* gas-phase ion-pair formation e⁻ + ZnEt2(SMe2) → ZnEt(SMe2)⁺ + C2H5⁻ + e⁻: B2GP-PLYP-D3(BJ)//ωB97X-D3(BJ) (remark: not checked against measurements) thermochemical onset at 0 K 8.07 eV
* Si(100)-(2×1), with one H on each dimer atom, band of the rock of CH2 bonded to C and N (mixed with the rock of CH3 bonded to C; one mode per cell) at the reacting site after the step Si-H* + Hf(NEtMe)4 → Si-NEtMe* + HfH(NEtMe)3, 1.2 nm² cell: PBEsol (remark: not checked against measurements; the product may have lower forms) surface-normal component of the infrared intensity per cell 1.4 km/mol
* HBr* → Br* + H* on Mo(321): harmonic transition-state theory on r2SCAN+rVV10//rev-vdW-DF2 (remark: the same calculation in rev-vdW-DF2 missed its lab check on barriers; the saddle is mainly another motion than the bond's breaking) log10(kf/s⁻¹) at 200 °C 12.5, log10(kf/s⁻¹) at 300 °C 12.7, log10(kf/s⁻¹) at 400 °C 12.8, base-10 logarithm of the per-site reverse rate constant in s⁻¹ at 300 °C and unit coverages -12.9, log₁₀ of the surface reaction probability per collision from the gas phase at 300 °C 0.0
* single Mo adatom on the Cu_0.75Ga_0.25 top layer of Cu(111): transition-state theory on PBEsol with r2SCAN+rVV10's prefactor (remark: not checked against measurements; the added element's arrangement is assumed; only a scale, as the barrier is under 3 kT) hopping rate per path in the easiest direction at 250 °C 6.5e+10 s⁻¹, hopping rate per path in the easiest direction at 400 °C 1.2e+11 s⁻¹
* Cl on the Si site at the (101) twin boundary in MnP-type NiSi, boundary loaded with 1.98 solute atoms per nm²: LAK + Landauer transport (remark: the same calculation in r2SCAN missed its lab check on pure metals' clean boundaries; a lower structure may exist; the solute changed the boundary's structure; may not be converged) solute-induced increase in specific grain boundary resistance 0.82 fΩ m², area-specific resistance 2.57 fΩ m², mean reflection coefficient for electrons 61.4 %, area-normalized Landauer conductance 0.2388 ×10¹⁵ S/m²
* cubic Y2O3 (space group Ia-3), substitutional Al impurity at the Y site (Al_Y), minimum-energy configuration at every charge state: DD-r2SCAN (remark: not checked against measurements) lowest principal value of the force dipole tensor at defect charge q = 0 (positive when it dilates the crystal) -14.6 eV, second-largest principal component of the elastic dipole tensor for charge state 0 (positive if the defect expands the lattice) -14.5 eV, maximum eigenvalue of the elastic dipole tensor Pij for q = 0 (positive = expansive) -9.8 eV
* substitutional Re on the W site in freestanding WSi2N4 monolayer: r2SCAN+rVV10 (remark: depends on the cell's size; not checked against measurements) zero-charge defect formation energy, elemental metal reservoirs hcp Re and bcc W 2.61 eV
* organosilicate glass (SiCOH) with 25% of the bridging O atoms replaced by CH2 (Si32C16O48H32 supercell), reaction Si-O + H2O → Si-OH + H-O of one molecule with one Si-O bond, single representative site in the absence of the molecule, bond length 1.63 Å, bond angle 144° at O, nearest neighbors 4 O for the attacked Si and 2 Si for the leaving O: r2SCAN+rVV10 (remark: the glass is a bond-switching model) attacked-Si Bader charge 3.28 e, Bader charge on the leaving O atom -1.64 e
* diamond(111), with one H on each top C atom, reaction C-H* + MoO2Cl2 → C-MoO2Cl* + HCl (ligand exchange on a hydrogen-ended surface), cell cross-section 0.88 nm² parallel to the surface: transition-state theory on HSE06-D3(BJ)//r2SCAN+rVV10 (remark: not checked against measurements) log₁₀ of the rate of crossing the barrier from the gas, per free site, in s⁻¹, at p = 1 Torr and T = 100 °C -40.7, log₁₀ of the rate of crossing the barrier from the gas, per free site, in s⁻¹, at p = 1 Torr and T = 200 °C -31.7, log₁₀ of the rate of crossing the barrier from the gas, per free site, in s⁻¹, at p = 1 Torr and T = 300 °C -25.8, log₁₀ of the rate of crossing the barrier from the gas, per free site, in s⁻¹, at p = 1 Torr and T = 400 °C -21.7
* Cu2O(100) surface bearing 5.6 bridging OH groups per nm², representing the native oxide of copper, reaction Ru(cymene)(chd) → Ru(cymene)* + chd (with one of the surface's OH pulled off it and onto the Ru in the product's settled form; Ru(cymene)(chd) = (1,3-cyclohexadiene)(p-cymene)ruthenium), cell footprint 1.43 nm²: rev-vdW-DF2//r2SCAN+rVV10 (remark: not checked against measurements) energy change of reaction from isolated reactants to adsorbed products 0.40 eV, energy of the separated products relative to the separated reactants 1.06 eV, E(separated products) − E(separated reactants), with the surface annealed 0.92 eV, reaction energy for desorption of the gaseous product 0.66 eV
* aqueous-phase reaction of H2O with GeH2F-GeH3 (Ge cluster model) that breaks the Ge-Ge bond, pure water, 3 explicit water molecules added, via the associative pathway: PBE0-D3(BJ)/SMD//B3LYP-D4 (remark: this method missed its lab check; ωB97M-V's barriers for Ge and SiGe are far above those from measured etch rates) free energy of activation ΔG_act (25 °C, max. rise from reactants or any prior minimum) 144.8 kJ/mol, log10 of the pseudo-first-order Eyring rate constant per bond in s⁻¹ at 25 °C in pure water -12.6
* Pt on Ta's site in amorphous TaN, mean over sites: PBEsol on r2SCAN geometries (remark: not checked against measurements; a learned potential made the glass) E_f of the substitutional defect relative to bulk Pt and bulk Ta 2.97 eV
* SiHF2 surface species on a Mo3Si(110) slab with silicon termination: RPBE//rev-vdW-DF2 (remark: the same calculation in rev-vdW-DF2 missed its lab check) formation energy relative to HF(g), SiH4(g) and H2(g) -2.76 eV
* monoclinic InGaZnO4 (space group P2/m), indium–oxygen divacancy (V_In–V_O), ordered cations, In-site coordination 6 O (2.19 Å mean) and O-site coordination 3 In + 1 Zn (2.12 Å mean), magnetic moment 1 μB at charge 0 and 0 μB at charge -1: r2SCAN (remark: such energies were too low in their lab check) vertical emission energy for radiative electron capture at charge state 0 0.88 eV, vertical optical transition energy for hole ionization at q = 0 0.91 eV
* wurtzite GaN doped with 33.3% Sc on the cation sites, (0001) film, biaxial strain ε = 0%, one quasi-random cation arrangement in a Ga32Sc16N48 cell: r2SCAN+rVV10 (remark: not checked against measurements) static dielectric constant perpendicular to c at fixed strain 10.64, static dielectric constant parallel to c at constant strain, ε∥^S 13.15
* zinc-blende GaAs, gallium vacancies, q = -3, defect density 1×10²⁰ cm⁻³, RTA at 300 K, without phonon-carrier scattering: r2SCAN + T-matrix and Boltzmann transport (remark: this method missed its lab check on dopants that give free carriers; the defect's scattering is probably a little low; the change in the bonds probably reaches beyond the atoms calculated; a lower structure may have been missed; this charge state may not be the stable one) frequency below which phonons contribute 50% of κL 1.3 THz, phonon MFP Λ at κ_cum/κL = 50% 220 nm
* CH2OH_ads → CHOH_ads + H_ads on silicon-terminated Mo5Si3(110): RPBE//rev-vdW-DF2 (remark: not checked against measurements) energy change of the surface reaction, each species adsorbed on its own 0.09 eV
* LaPtGe (space group I41md), r2SCAN structure: r2SCAN + SOC + Boltzmann transport with a constant mean free path (remark: not checked against measurements) orbital MR (B ⊥ I, Bλ = 100 T nm, three-axis average) 1.4 %, orbital MR (B ⊥ I, Bλ = 1000 T nm, three-axis average) 40 %, longitudinal orbital magnetoresistance Δρ/ρ at Bℓ = 100 T nm, averaged over three axes 0.38 %, longitudinal orbital magnetoresistance Δρ/ρ at Bℓ = 1000 T nm, averaged over three axes 9.2 %
* gas-phase EI fragmentation GeF4(PH3) + e⁻ → [GeF3(PH3)]⁺ + F + 2e⁻: ωB97M-V//ωB97X-D3(BJ) (remark: not checked against measurements) thermochemical onset at 0 K 12.21 eV
* CH3 adsorbed on bare Ir(111), coverage 0.98 per nm², intact: r2SCAN+rVV10 Bader charge on the adsorbate (net, positive for electron loss) -0.11 e, ΔΦ_ads -0.20 eV, unsigned net spin moment of the adsorbate by Hirshfeld population analysis 0.00 Bohr magnetons
* gas-phase dissociative electron attachment e⁻ + InH(NEtMe) → InH + NEtMe⁻: B2GP-PLYP-D3(BJ)//ωB97X-D3(BJ) (remark: not checked against measurements) thermochemical onset at 0 K 0.55 eV
* polar orthorhombic (Pca21) Hf0.5Zr0.5O2 with Ba on 3.12% of the cation sites and compensating vacancies on 1.56% of the O sites, (001) film at +1% biaxial strain, one quasi-random Zr16Hf15BaO63 cell, single domain, axis 1 the long one and 3 along the polarization as counted from fluorite: PBEsol (remark: not checked against measurements) e33 piezoelectric coefficient -1.71 C/m², e31 piezoelectric coefficient -2.09 C/m², e32 piezoelectric coefficient -1.84 C/m², e15 piezoelectric coefficient -0.40 C/m², e24 piezoelectric coefficient 0.56 C/m²
* hydroxylated (101) face of α-cristobalite (SiO2) bearing 4.9 Q³ silanols per nm², etch step (*O)3Si(NH2) + H2O(g) → (*O)2Si(NH2)(OH) + *OH (H2O breaking the Si-O back bond), computational cell spanning 1.63 nm² in the surface plane: RPBE//r2SCAN+rVV10 (remark: r2SCAN+rVV10 missed its lab check on barriers) energy barrier from the adsorbed reactants to the transition state 1.79 eV, transition-state energy minus the sum of the isolated reactant energies 1.50 eV, backward barrier 0.34 eV
* the gas-phase dissociative ionization e⁻ + ZnH(SH) → Zn(SH)⁺ + H + 2 e⁻: B2GP-PLYP-D3(BJ)//ωB97X-D3(BJ) (remark: not checked against measurements) thermochemical onset at 0 K 11.36 eV
* TiO2(101) (anatase, clean surface), ordered monolayer of the phosphonic acid C2H7O3P (R-PO(OH)2 → RPO3H* + H*, R = ethyl, H* on a surface anion), 1-molecule cell, 2.58 molecules/nm²: optB88-vdW on rev-vdW-DF2 geometries (remark: this kind of calculation missed its lab check; such changes were mostly too negative) ΔΦ (vacuum level shift, no band bending) -1.60 eV
* clean Si0.25Ge0.75(001)-2×1, band of the Si-H stretch of SiH bonded to two Ge and Si (one mode per cell) at the reacting site after the step SiH4(g) → SiH3* + H* (at the two atoms of one dimer (bare Si and bare Si)), cell covering 2.5 square nanometres: PBEsol (remark: not checked against measurements; the product may have lower forms; rough, from few k-points) sum of the two in-plane components of the infrared intensity per cell 8.4 km/mol
* beta-Si3N4 (space group P63/m), Sb on N's site, on the N site with 3 Si neighbours at a mean 1.74 Å, net spin 0 μB at charge 0 and 1 μB at charge -1: DD-r2SCAN (remark: it has rearranged away from the named sites; one charge is never the lowest (negative U); such values missed their lab check) Franck–Condon relaxation energy in charge state 0 after a vertical transition from charge state -1 1.80 eV, Huang–Rhys factor S for relaxation in charge state 0 from the geometry of charge state -1 35, ħω_eff, charge state q = 0, along the 0/-1 configuration coordinate 47 meV, Franck–Condon relaxation energy in charge state -1 after a vertical transition from charge state 0 1.23 eV, Huang–Rhys factor S for relaxation in charge state -1 from the geometry of charge state 0 22, ħω_eff, charge state q = -1, along the 0/-1 configuration coordinate 50 meV
* amorphous In-Ga-Zn oxide (In:Ga:Zn = 3:1:1), H atom (of a hydroxyl; nearest O at 0.991 and 1.68 Å; its O has In at 2.13 Å (which has 6 O), In at 2.35 Å (6 O), In at 2.63 Å (6 O)) at an O vacancy holding two H (charge +2; as one H on metal and a hydroxyl; the missing O was bonded to 3 In; nearest metals In at 1.8 Å, In at 2.5 Å, In at 2.7 Å, Zn at 3.3 Å and In at 3.5 Å): LAK on r2SCAN geometries (remark: such values missed their lab check, which had only other elements; a learned potential made the glass) ²H quadrupolar coupling constant (C_Q) 0.209 MHz, quadrupolar asymmetry 0.07
* monoclinic HfO2, substitutional Be impurity at the Hf site (Be_Hf), charge state -2, Be relaxed off-center, resembling an interstitial–vacancy pair: HSE06 smallest eigenvalue of the on-site force-constant matrix of Be 8.7 eV/Å², on-site force constant of Be along the intermediate principal axis 17.6 eV/Å², on-site force constant of Be along the stiffest direction 27.1 eV/Å²
* TiN/Al0.67Sc0.33N/TiN stack in short circuit ((0001)-oriented wurtzite film, Ti-terminated (111) electrodes), 8 cation planes thick, ordered alloy with zigzag chains of the rarer cation, rock-salt TiN strained to fit the film, single domain, with 1/3 N added for each outermost cation at its top interface, polarized toward the top interface: LDA on r2SCAN+rVV10 geometries (remark: not checked against measurements; the electrode is strained by up to 5.6%; includes any change in the interface's reconstruction) formation energy with respect to the stoichiometric interface and N2 at 0 K, without corrections -2.44 eV per N added
* MgO (space group Fm-3m), N on O's site next to a vacancy of O, charge -1, atom: N with 6 Mg at 2.05 to 2.06 Å, part of the defect: r2SCAN (remark: leaves out electrons in basins with no nucleus) N Bader charge q (ground state) -2.33 e
* molecule of C6H6O in an aqueous environment, singlet; ligand, in any protonation state: phenolate: ωB97M-V/SMD//B3LYP-D4 with 12 explicit outer waters mean sum of IAO partial charges on the outer water molecules 0.01 e